{"formula": "Sr₃Mn₂PuO₉", "sg": "C2/m, no. 12", "xc": "r²SCAN+U", "net magnetization [μB per atom]": 0.00}
{"formula": "Mg₁₆FeAl₁₂", "sg": "R3m, no. 160", "xc": "r²SCAN", "net magnetization [μB per atom]": 0.09}
{"formula": "La₂CoGe₃", "sg": "Fmmm, no. 69", "xc": "r²SCAN", "net magnetization [μB per atom]": 0.00}
{"formula": "NiBr₂F₈", "sg": "P-1, no. 2", "xc": "r²SCAN+rVV10", "net magnetization [μB per atom]": 0.00}
{"formula": "Cs₂NaRuCl₆", "sg": "P-3m1, no. 164", "xc": "r²SCAN+rVV10", "net magnetization [μB per atom]": 0.00}
{"formula": "Ni₂Rh₂Ir", "sg": "R-3m, no. 166", "xc": "r²SCAN", "net magnetization [μB per atom]": 0.00}
{"formula": "CaEuNBr", "sg": "R3m, no. 160", "xc": "r²SCAN", "net magnetization [μB per atom]": 1.75}
{"formula": "V(SeO3)2", "sg": "P21/c", "xc": "r²SCAN+U", "net magnetization [μB per atom]": 0.11}
{"formula": "Ti2MnIr2AuAl2", "sg": "P-4m2", "xc": "r²SCAN", "net magnetization [μB per atom]": 0.00}
{"formula": "Ba₂MgPuO₆", "sg": "Fm-3m, no. 225", "xc": "r²SCAN+U", "net magnetization [μB per atom]": 0.00}
{"formula": "Ce₂PtGa", "sg": "Amm2, no. 38", "xc": "r²SCAN", "net magnetization [μB per atom]": 0.00}
{"formula": "Ba₆Zn₂N", "sg": "P2₁/c, no. 14", "xc": "r²SCAN", "net magnetization [μB per atom]": 0.11}
{"formula": "KCr₂O₄", "sg": "P2/m, no. 10", "xc": "r²SCAN+U", "net magnetization [μB per atom]": 0.71}
{"formula": "Sc₂NbMn₅B₂", "sg": "P4/mbm, no. 127", "xc": "r²SCAN", "net magnetization [μB per atom]": 0.99}
{"formula": "Tl₃CdFe₂F₉", "sg": "C2, no. 5", "xc": "r²SCAN+U", "net magnetization [μB per atom]": 0.00}
{"formula": "Fe2CoAl", "sg": "P4mm", "xc": "r²SCAN", "net magnetization [μB per atom]": 0.00}
{"formula": "YMn₆Ga₂Sn₄", "sg": "P6/mmm, no. 191", "xc": "r²SCAN", "net magnetization [μB per atom]": 1.62}
{"formula": "Y₃Ga₃Ge", "sg": "Imm2, no. 44", "xc": "r²SCAN", "net magnetization [μB per atom]": 0.09}
{"formula": "LiNiU₂S₅", "sg": "Cmc2₁, no. 36", "xc": "r²SCAN", "net magnetization [μB per atom]": 0.00}
{"formula": "La5NiRe3O16", "sg": "P-1", "xc": "r²SCAN+U", "net magnetization [μB per atom]": 0.00}
{"formula": "Ag₂Cu₂F₇", "sg": "C2/m, no. 12", "xc": "r²SCAN+U", "net magnetization [μB per atom]": 0.18}
{"formula": "Y₆NiSb₂", "sg": "P-62m, no. 189", "xc": "r²SCAN+rVV10", "net magnetization [μB per atom]": 0.49}
{"formula": "Ca2CoO4", "sg": "Immm", "xc": "r²SCAN+U", "net magnetization [μB per atom]": 0.00}
{"formula": "LaSc₅In₃", "sg": "P-62m, no. 189", "xc": "r²SCAN", "net magnetization [μB per atom]": 0.00}
{"formula": "Y₄Co₃", "sg": "R-3m, no. 166", "xc": "r²SCAN", "net magnetization [μB per atom]": 0.00, "observed": "Y4Co3 (phase not stated): saturation moment per atom 0.013 μB (4.2 K, crystalline compound)"}
{"formula": "Cs₂CrSe₃", "sg": "Cmcm, no. 63", "xc": "r²SCAN+rVV10", "net magnetization [μB per atom]": 0.33}
{"formula": "Ru₂Br₃Cl₃", "sg": "Pm, no. 6", "xc": "r²SCAN+rVV10", "net magnetization [μB per atom]": 0.09}
{"formula": "V₂SbO₆", "sg": "P4₂nm, no. 102", "xc": "r²SCAN+U", "net magnetization [μB per atom]": 0.00}
{"formula": "Sr₂PdScO₆", "sg": "P2₁/c, no. 14", "xc": "r²SCAN", "net magnetization [μB per atom]": 0.10}
{"formula": "RbNa₂NpI₆", "sg": "R3, no. 146", "xc": "r²SCAN+rVV10", "net magnetization [μB per atom]": 0.40}
{"formula": "Nb₄Mn₃Ru", "sg": "Pmmm, no. 47", "xc": "r²SCAN", "net magnetization [μB per atom]": 0.00}
{"formula": "C₁₄H₁₄MnN₁₀", "sg": "P2₁/c, no. 14", "xc": "r²SCAN+rVV10", "net magnetization [μB per atom]": 0.00}